Calculated properties

ordered Hf0.5Ti0.5Mo [No. 123] | PBEsol | bulk modulus 176 GPa
NiPdSi4 [No. 123] | HSE06 (remark: doubtful) | density of states N(E) averaged over approximately E_F ± 0.4 eV 0.228 states/eV per atom